## AsSe2 (C2)
optB86b-vdW results
energy of formation: -0.08 eV per atom

## tetragonal Cs$_{3}$TlCl$_{4}$ (P4/mmm, No. 123)
r²SCAN+rVV10 results
energy of formation: -2.04 eV per atom

## hexagonal CaHf$_{2}$N$_{3}$ (P6$_{3}$/mmc, No. 194)
r²SCAN+rVV10 results
energy of formation: -1.84 eV per atom

## Sc12Zr3N16 (Im-3m)
r2SCAN results
energy of formation: -2.06 eV per atom

## tetragonal ordered In$_{0.5}$Ga$_{0.5}$As (I$\bar{4}$2d, No. 122)
r²SCAN+rVV10 results
energy of formation: -0.39 eV per atom

## cubic LiNbIrAl (F$\bar{4}$3m, No. 216)
r²SCAN+rVV10 results
energy of formation: -0.72 eV per atom

## tetragonal PdSe (P4$_{2}$/m, No. 84)
HSE06 results
energy of formation: -0.50 eV per atom

## cubic TiMnIr$_{2}$ (Fm$\bar{3}$m, No. 225)
r2SCAN results
energy of formation: -0.78 eV per atom

## cubic SnO (P2$_{1}$3, No. 198)
r2SCAN results
energy of formation: -1.26 eV per atom
lab value: SnO (romarchite, P4/nmm): formation enthalpy -280.71 kJ/mol

## triclinic LiZn$_{3}$InS$_{5}$ (P1, No. 1)
r2SCAN results
energy of formation: -1.02 eV per atom

## Pd4Sb (P-1)
r2SCAN results
energy of formation: -0.35 eV per atom

## rhombohedral ordered GeTe$_{0.75}$Se$_{0.25}$ (R3m, No. 160)
r²SCAN+rVV10 results
energy of formation: -0.07 eV per atom

## Mn2Co3Ge (Cmmm)
r2SCAN results
energy of formation: -0.18 eV per atom

## trigonal In$_{3}$Ga$_{5}$O$_{9}$N$_{2}$ (P3m1, No. 156)
HSE06 results
energy of formation: -1.52 eV per atom

## trigonal TiRu$_{3}$Al$_{2}$ (P$\bar{3}$m1, No. 164)
r2SCAN results
energy of formation: -0.81 eV per atom

## rhombohedral Ge$_{31}$ReTe$_{8}$Se$_{24}$ (R3m, No. 160)
r²SCAN+rVV10 results
energy of formation: -0.09 eV per atom

## rhombohedral In$_{4}$TiSe$_{4}$S$_{4}$ (R3m, No. 160)
r²SCAN+rVV10 results
energy of formation: -0.84 eV per atom

## tetragonal Nb$_{5}$CuSn$_{4}$ (P4/mmm, No. 123)
r²SCAN+rVV10 results
energy of formation: 0.09 eV per atom

## Ta2Te2O11 (C2/c)
r2SCAN results
energy of formation: -1.94 eV per atom

## monoclinic Sr$_{3}$RhSn$_{3}$ (C2/m, No. 12)
r2SCAN results
energy of formation: -0.73 eV per atom

## orthorhombic TiSi (Pnma, No. 62)
r2SCAN results
energy of formation: -0.79 eV per atom
lab value: TiSi (orthorhombic, Pnma): formation enthalpy -39.2 kcal/mol

## rhombohedral Ba$_{2}$ZnTeO$_{6}$ (R$\bar{3}$m, No. 166)
r²SCAN+rVV10 results
energy of formation: -2.30 eV per atom

## rhombohedral CrSi$_{2}$N$_{4}$ (R3m, No. 160)
r2SCAN results
energy of formation: -0.96 eV per atom

## triclinic PbGe$_{12}$Si$_{11}$O$_{46}$(O$_{2}$) (P1, No. 1)
r2SCAN results
energy of formation: -2.22 eV per atom

## tetragonal MnCoPtSn (P4$_{2}$/mmc, No. 131)
r2SCAN results
energy of formation: -0.35 eV per atom

## Ti3N4 (Cmmm)
r2SCAN results
energy of formation: -1.50 eV per atom

## orthorhombic Ca$_{5}$Tb$_{4}$Ge$_{10}$ (Cmmm, No. 65)
r2SCAN results
energy of formation: -0.80 eV per atom

## trigonal Zr$_{8}$C$_{7}$Sb$_{2}$ (P$\bar{3}$m1, No. 164)
PBEsol results
energy of formation: -0.86 eV per atom

## orthorhombic SrLaSbS$_{4}$ (Pnma, No. 62)
r²SCAN+rVV10 results
energy of formation: -1.74 eV per atom

## tetragonal PbGaSbO$_{4}$ (P4$_{2}$/m, No. 84)
r2SCAN results
energy of formation: -1.62 eV per atom

## orthorhombic Cd$_{5}$(SH)S$_{4}$Cl (Pmn2$_{1}$, No. 31)
HSE06+D3 results
energy of formation: -0.73 eV per atom

## BaNb3Te3 (P63/m)
r²SCAN+rVV10 results
energy of formation: -0.88 eV per atom